Simulation summary

SbN₉ (space group R3̄)
functional: MVS
m_e*: 1.52 m_0

SnGeSTe (space group Pm), +1.5% uniaxial strain along [010]
functional: hybrid DFT (HSE06)
remark: doubtful
m_e*: 0.30 m_0

InSe, free-standing 2D crystal
functional: vdW-DF-C09
m_e*: 0.18 m_0

HfSiC2 (space group P3m1)
functional: revTPSS
remark: doubtful
m_e*: 0.76 m_0